DFT results

SnGe6Pb (space group P3m1) by AM05 → DOS within ~0.2 eV of E$_F$ 0.126 states/eV per atom
LaFe$_3$B$_4$O$_{12}$ (space group R32), under biaxial strain of +0.75% in the (0001) plane by PBEsol (remark: not the ground state) → net magnetic moment μ 0.8 μB/atom
Hg$_2$MgSTe$_2$ (space group Imm2) by SevenNet-0 (machine-learned potential) (remark: without LO-TO splitting) → highest optical phonon frequency at Γ 274 1/cm
scandium niobate (ScNbO$_4$) (space group P$\bar{4}$m2) by PBEsol → volume 10 Å3/atom
cadmium bromide (CdBr$_2$), sheet by GLLB-SC → calculated electronic band gap 5.4 eV
tin disulfide (SnS$_2$), sheet by HSE06@PBE → calculated E$_g$ (direct) 2.712 eV
InB3N3Sb (space group Pmm2), at 4 GPa by PBE+D3(BJ) → volume 16 Å3/atom
AuInSe$_2$ (space group P3m1) by MACE-MPA-0 (machine-learned potential) → volume 30 Å3/atom